Calculated properties

[optB88-vdW//rev-vdW-DF2] elementary step MoO2Cl2* → MoO2Cl* + Cl* on CH3-covered Mo(110) with 7.1 preadsorbed CH3 per nm², slab cell with a surface area of 1.12 nm² (remark: the same calculation in rev-vdW-DF2 missed its lab check on clean surfaces' barriers; the layer rearranges into a higher form than its reference, and a lower one may exist): activation barrier from the adsorbed reactant = 0.31 eV, energy of the transition state relative to the gas-phase reactant = -2.46 eV, energy of the transition state less that on the clean surface, both relative to the gas = 2.01 eV
[r2SCAN meta-GGA] MoN (molybdenum nitride) (space group Pnma, #62), Ru-on-N substitution (Ru_{N}): Bader charge of Ru = -0.61 e, magnetic moment of Ru = 0.0 μB, relaxation volume = 13.8 Å³, shortest Ru-Mo distance = 2.29 Å, shortest Ru-N distance = 2.87 Å
[r2SCAN ΔSCF on r2SCAN+rVV10 geometries] bare NiSi(010), in the setting Pnma, whose b is the shortest axis, Cl atom (in Cl2Ga; bonded to Ga) of reacted GaCl3 (split into Cl2Ga (on Ni and Si) and Cl (on Si)), coverage 0.89 per nm² (remark: its lab check passed, but had no case like this; the thin slab distorts; the surface is metastable, as it has a lower form; other products may be lower): core-level Cl 2p3/2 binding energy (from the Fermi level, calibrated to one measured line) = 197.79 eV
[ωB97M-V//PBE0-D3(BJ)] gaseous Ni(Me-amd)2, Me-amd: N,N'-dimethylacetamidinate: energy of the triplet relative to the singlet = 23.8 kJ/mol
[RPBE//rev-vdW-DF2] reaction AlCpCl2* → AlCl2* + (Cp)* on Al-terminated Al3Ti(110) (remark: this method puts whole depositions too far uphill): reaction energy (each species adsorbed separately) = 0.07 eV
[r2SCAN meta-GGA] amorphous In-Ga oxide (In:Ga = 1:1), Ga atom (bonded to 4 O at 1.84 to 1.89 Å) (the lower in coupling of 2 such), defect-free, quenched sample 4 (remark: such values missed their lab check; a learned potential made the glass): quadrupole coupling C_Q of ⁷¹Ga = -19.2 MHz, field-gradient asymmetry η = 0.81
[HSE06-D3(BJ)//r2SCAN+rVV10] β-Si3N4(0001) surface terminated with 6.0 OH nm⁻² and 6.0 NH nm⁻², reaction Mo(MeCp)(CO)2(NO) → Mo(MeCp)(CO)(NO)* + CO (Mo(MeCp)(CO)2(NO) = dicarbonyl(methylcyclopentadienyl)(nitrosyl)molybdenum), in-plane cell area 1.50 nm² (remark: r2SCAN+rVV10 missed its lab check on barriers; a lower path may exist; the slab has a lower form): activation barrier (from the adsorbed state) = 1.56 eV, transition-state energy (relative to the separated reactants) = 0.74 eV
[transition-state theory on ωB97M-V//r2SCAN+rVV10] InF3 (01-12), ligand transfer F* + Si(CH3)4 → CH3* + SiF(CH3)3, which hands CH3 to a top In atom (originally bonded to 6 F), 1.17 nm² slab cell (remark: r2SCAN+rVV10 missed its lab check on barriers; a lower path may exist): log10 of the rate constant of crossing the barrier in s⁻¹ (from the adsorbed state, 150 °C) = 2.1, log10 of the rate constant of crossing the barrier in s⁻¹ (from the adsorbed state, 250 °C) = 4.1, log10 of the rate constant of crossing the barrier in s⁻¹ (from the adsorbed state, 350 °C) = 5.5
[RPBE//rev-vdW-DF2] the reaction NH* → H* + N* on Co/Si-terminated CoSi(100) (remark: not checked against measurements): reaction energy (each species adsorbed separately) = 0.69 eV
[ωB97M-V//ωB97X-D3(BJ)] the gas-phase dissociation GeCl2(NH3)⁻ (in loosely held pieces) → GeCl2⁻ + NH3 (remark: not checked against measurements): dissociation energy at 0 K = 0.26 eV
[r2SCAN meta-GGA] a-InGaZnO4 (cooling rate 270 K/ps), O atom (neighbours In at 2.09 Å (which has 3 O), In at 2.20 Å (5 O), In at 2.30 Å (6 O); 3.23 Å from the defect) at an O vacancy (charge 0; the missing O was bonded to 3 In and 1 Ga; nearest metals In at 1.5 Å, In at 2.1 Å, In at 2.4 Å, Ga at 2.8 Å and In at 3.7 Å) (remark: not checked against measurements; a learned potential made the glass; with the core hole its sign may differ): initial-state O 1s binding-energy shift (relative to its element's mean in the defect-free film) = -0.49 eV, initial-state O 1s binding-energy shift (relative to the same atom without the defect) = -0.45 eV
[rev-vdW-DF2] Sc5Cl8 (scandium chloride) (space group C2/m, #12) (remark: has imaginary modes; open d shells are described poorly without a U): volume = 24 Å³/atom
[r2SCAN meta-GGA] zinc blende GaP, Mo-on-Ga substitution (Mo_{Ga}), defect charge of -1: displacement of Mo from the lattice site = 0.00 Å
[RPBE//r2SCAN+rVV10] biaxially strained (+3.0%) clean Si(001)-(2×1), reaction BH3(g) → BH2* + H* (dissociative adsorption) at the two atoms of one dimer (bare Si and bare Si), in-plane supercell area 2.51 nm² (remark: r2SCAN+rVV10 missed its lab check on barriers): activation barrier (from the adsorbed state) = 0.07 eV, transition-state energy (relative to the separated reactants) = -1.66 eV, reverse barrier = 0.03 eV
[transition-state theory on rev-vdW-DF2//r2SCAN+rVV10] amorphous HfO2 with 6.7 OH/nm², reaction [C6H6N]* + HfCp2Me2 → Me* + [C6H6N]Hf(C5H5)2Me (HfCp2Me2 = bis(cyclopentadienyl)dimethylhafnium) at a full inhibitor layer of aniline (bound by aniline + OH* → C6H6N* + H2O; 4.2 per nm²), at a gas pressure of 10 Pa, in a 1.19 nm² simulation cell (remark: not checked against measurements; one patch of a glass that a learned potential made; with estimated vibrations): log10 of the net rate per site in s⁻¹, ignoring competing reactions (150 °C) = -26.5, log10 of the net rate per site in s⁻¹, ignoring competing reactions (250 °C) = -21.9, log10 of the net rate per site in s⁻¹, ignoring competing reactions (350 °C) = -18.8
[r2SCAN on r2SCAN+rVV10 geometries] densified amorphous SiO2, reaction Si-O + H2O → Si-OH + H-O of one molecule with one Si-O bond, lowest found in a search over such bonds (remark: barely checked against measurements; the glass is a bond-switching model; probably about 0.2 eV too low, to judge by coupled cluster on molecules): transition-state energy (relative to the free gas and the empty glass) = 0.23 eV
[rev-vdW-DF2 on r2SCAN+rVV10 geometries] a-SiO2 with OH:Si = 1:6 (Si36O75H6 cell), one N2 molecule, one amorphous cell, at its Si7O7 ring bottleneck, nearest atom 2.01 Å from the center in the gas-free matrix, minimum penetrant–matrix distance N–O 2.50 Å (remark: not checked against measurements; the glass is a bond-switching model): barrier to permeation (highest point of the easiest path through the glass, relative to the free gas) = 1.20 eV, barrier to diffusion (highest point of the easiest path through the glass, relative to the lowest site) = 1.40 eV
[PBEsol (partly with r2SCAN force constants) + T-matrix and Boltzmann transport] zinc blende GeSi (space group F-43m, #216), Cr-on-Ge substitution (Cr_{Ge}), 1×10²⁰ neutral defects per cm³, each with 2 unpaired electrons, host modeled as ordered (remark: the same calculation in r2SCAN missed its lab check; leaves out scattering by the defect's spin or reorientation; from a small supercell, whose images affect the defect strongly; the real, disordered material conducts heat much less well): lattice thermal conductivity at 200 K = 66.8 W/(m K), lattice thermal conductivity at 400 K = 38.4 W/(m K), lattice thermal conductivity at 600 K = 28.1 W/(m K)
[ωB97M-V/C-PCM//B3LYP-D4] HCl-induced splitting of VO(OH)2-OVO(OH)2 (V2O5 model cluster) at its V–O bond under aqueous conditions, reactants plus 3 explicit H2O, preformed etchant complex conc. 1 M, incoming group attaches to the metal first (remark: this method missed its lab check; the change with temperature is unreliable; the metal has fewer neighbors than in many solids, so may react far more easily than its film; the metal may hold too few waters; ωB97M-V's barriers on metals are below measured ones; forms with a further bridge, which can be much lower, were left out): log10 of the Eyring rate per bond in s⁻¹ (80 °C, 1 mol/L of preassociated etchant) = 3.6
[HSE06 on r2SCAN geometries] amorphous InGaZnO_x (In/Ga/Zn molar ratio 2/1/1), O atom (bonded to 3 In; 3.39 Å from the defect) at interstitial H (charge +1; as a hydroxyl; nearest metals Ga at 2.3 Å, In at 2.4 Å, Ga at 2.5 Å, Ga at 2.8 Å and In at 3.0 Å) (remark: such values missed their lab check; a learned potential made the glass): quadrupole coupling C_Q of ¹⁷O = 5.75 MHz
[r2SCAN-D4//ωB97X-D3(BJ)] gas-phase dissociative ionization e⁻ + Mo(vinyl)F5 → Mo(vinyl)F4 + F⁺ + 2 e⁻ (remark: not checked against measurements): thermochemical threshold energy at 0 K = 21.06 eV
[HSE06 hybrid DFT] sinoite (Si2N2O), H interstitial (H_{i}), charge 0, spin 1/2, about Cs symmetry, nucleus: H with 2 O at 2.34 to 2.44 Å and 2 N at 2.55 Å, part of the defect and with the most spin (remark: this charge is never the stable one): isotropic ¹H hyperfine coupling a = 1421 MHz, axial ¹H hyperfine coupling b (A∥ = a + 2b) = -1.10 MHz, net spin on the atom (in its Voronoi cell) = 0.857 electrons, net s spin on the atom (in its PAW sphere) = 0.380 electrons
[HSE06 on r2SCAN geometries] amorphous InGaZnO_x (In/Ga/Zn molar ratio 4/2/3), Ga atom (bonded to 4 O; 3.79 Å from the defect) at interstitial H (charge -1; as H on metal; nearest metals In at 1.8 Å, In at 2.0 Å, Ga at 2.1 Å, In at 2.6 Å and In at 3.5 Å) (remark: such values missed their lab check; a learned potential made the glass; usually not the lowest form at this charge; the sign means little, as η is near 1): quadrupole coupling C_Q of ⁷¹Ga = -11.6 MHz
[rev-vdW-DF2] elementary step cyclo[CH2CH2CH2CH2CH2CH2]* → cyclo[CH2CH2CH2CH2CH2CH]* + H* on the Ru(10-15) surface (remark: not checked against measurements): reaction energy (each species adsorbed separately) = -0.34 eV
[r2SCAN+rVV10//rev-vdW-DF2] ScCp adsorbed on Sc/Si-terminated ScSi(010) (axes c < a < b) (remark: the same calculation in rev-vdW-DF2 missed its lab check; the program warned about an electronic state): formation energy (against Sc(s), CH4(g) and H2(g)) = 5.07 eV
[r2SCAN meta-GGA] MoSi2 (space group I4/mmm), Pt migration by the interstitial mechanism (remark: not checked against measurements): migration barrier (within the (001) plane) = 3.35 eV, upper bound on the migration barrier (in all three dimensions) = 4.01 eV
[r2SCAN+rVV10] bare (100) face of TiN, reaction IMe → C5H7N2* + H* (by C-H scission, with the H going to the surface's N; IMe = 1,3-dimethylimidazol-2-ylidene), in-plane cell area 1.16 nm²: H-N distance at the transition state (a bond that the reaction forms) = 1.24 Å, C-H distance at the transition state (a bond that the reaction breaks) = 1.51 Å, lower bound on the transition state's imaginary frequency = 1126 cm-1
[r2SCAN meta-GGA] amorphous Ga-Zn mixed oxide with a molar Ga-to-Zn ratio of 5:1, Ga atom (bonded to 4 O at 1.79 to 1.88 Å), melt-quench model no. 1, without defects (remark: such values missed their lab check; a learned potential made the glass; the sign means little, as η is near 1): quadrupole coupling C_Q of ⁷¹Ga = -15.7 MHz, field-gradient asymmetry η = 0.95
[r2SCAN+rVV10//rev-vdW-DF2] SiFI/CoSi2(111) (Si-terminated) (remark: the same calculation in rev-vdW-DF2 missed its lab check): formation energy (against HF(g), SiH4(g), HI(g) and H2(g)) = -3.02 eV
[r2SCAN meta-GGA] nonpolar layered hexagonal Al0.75Sc0.25N with its layers held flat and hafnium substituting for 8.33% of the cations and carbon for 8.33% of the anions, stress-free, Al32Sc12Hf4C4N44 SQS supercell, one configuration (remark: not checked against measurements): lattice constant a = 3.441 Å, lattice constant c = 4.351 Å
[r2SCAN ΔSCF] Ru/a-HfO2/Ru junction with (0001)-oriented electrodes, O atom (bonded to 3 Hf at 2.04 to 2.23 Å; 5.2 Å into the amorphous HfO2 from the electrode's outer plane) in a stack (remark: atoms' shifts narrowly missed their lab check; one small model of the interface; the stack has a lower, rebuilt form; the shift's zero is unsure by a few tenths of an eV): core-level O 1s binding-energy shift (relative to the mean line 3 to 5.5 Å from the metal in the amorphous HfO2) = -0.29 eV
[CCSD(T)//ωB97X-D3(BJ)] dissociative electron ionisation of an isolated HfOI2 molecule giving neutral HfI2, O⁺ and 2 outgoing electrons (remark: not checked against measurements): thermochemical threshold energy at 0 K = 20.99 eV